CaMo2SiO4(PO4)2 (C2/c), (111) surface by r²SCAN+rVV10 -> ionization energy 5.1 eV
Sn₂SiSe₄ (P2₁2₁2₁), (100) surface plane by r²SCAN+rVV10 -> ionization energy 5.2 eV
LaThSiO₄N (P2₁/c), (100) surface plane by DFT-r2SCAN -> ionization energy 4.2 eV
BaBPO₅ (P3₂21), (10-10) surface plane by DFT-r2SCAN -> ionization energy 6.7 eV
MgTa2O4 (Pnnm), (010) surface by DFT-r2SCAN -> ionization energy 2.8 eV
MoSi2N4 (P63/mmc), (0001) surface by DFT-r2SCAN -> ionization energy 5.4 eV
RbCu3O4 (P4/mmm), (001) surface by r²SCAN+U+rVV10 -> ionization energy 3.8 eV
Ni₇Co₂O₁₀ (P-1), (1-13) surface plane by r²SCAN+U -> ionization energy 5.2 eV
HfSe (I4₁md), (100) surface plane by r²SCAN+rVV10 -> ionization energy 4.2 eV
NaGdSi2N4 (I-4), (100) surface by DFT-r2SCAN -> ionization energy 4.2 eV
ordered Cs₂Mg₀.₅Cd₂.₅Te₄ (I222), (001) surface plane by r²SCAN+rVV10 -> ionization energy 3.2 eV
Ca₂TiO₄ (Pbam), (111) surface plane by DFT-r2SCAN -> ionization energy 4.8 eV